DFT (r2SCAN) predicts that Al3C5Hf3 in No. 194 has a mean Bader charge (Hf) of 2.03 e, a mean Bader charge (Al) of 2.38 e and a mean Bader charge (C) of -2.65 e.

r²SCAN+rVV10 gives CaRhBi3 in Amm2 a mean Bader charge (Ca) of 1.39 e, a mean Bader charge (Rh) of -0.76 e and a mean Bader charge (Bi) of -0.21 e.

DFT (r2SCAN) gives In3Pd4Sc2 in No. 164 a mean Bader charge (Sc) of 1.62 e, a mean Bader charge (Pd) of -0.94 e and a mean Bader charge (In) of 0.18 e.

DFT (r2SCAN) predicts that AlKMo2O8 in No. 164 has a mean Bader charge (K) of 0.89 e, a mean Bader charge (Al) of 2.62 e, a mean Bader charge (Mo) of 2.76 e and a mean Bader charge (O) of -1.13 e.

DFT (r2SCAN) gives Ga2Mg3Pd2 in No. 166 a mean Bader charge (Mg) of 1.55 e, a mean Bader charge (Pd) of -1.99 e and a mean Bader charge (Ga) of -0.34 e.

r²SCAN+rVV10 predicts that BaBi2K2Pb in No. 26 has a mean Bader charge (K) of 0.73 e, a mean Bader charge (Ba) of 1.25 e, a mean Bader charge (Pb) of -0.08 e and a mean Bader charge (Bi) of -1.31 e.

DFT (r2SCAN) gives AuGa3Zr2 in No. 8 a mean Bader charge (Zr) of 1.43 e, a mean Bader charge (Au) of -1.46 e and a mean Bader charge (Ga) of -0.47 e.

r²SCAN+U predicts that CsRb2PuF6 in P21/c has a mean Bader charge (Cs) of 0.92 e, a mean Bader charge (Rb) of 0.91 e, a mean Bader charge (Pu) of 2.28 e and a mean Bader charge (F) of -0.83 e.

DFT (r2SCAN) gives Ga2P3O9F3 in P63/m a mean Bader charge (Ga) of 2.15 e, a mean Bader charge (P) of 3.93 e, a mean Bader charge (O) of -1.51 e and a mean Bader charge (F) of -0.82 e.

r²SCAN+rVV10 gives BaGdI4 in No. 15 a mean Bader charge (Ba) of 1.51 e, a mean Bader charge (Gd) of 1.41 e and a mean Bader charge (I) of -0.73 e.

DFT (r2SCAN) gives NiS4Zr2 in No. 227 a mean Bader charge (Ni) of 0.53 e, a mean Bader charge (Zr) of 2.05 e and a mean Bader charge (S) of -1.16 e.

r²SCAN+rVV10 gives AuLaSrTe3 in No. 62 a mean Bader charge (Sr) of 1.50 e, a mean Bader charge (La) of 1.73 e, a mean Bader charge (Au) of -0.45 e and a mean Bader charge (Te) of -0.93 e.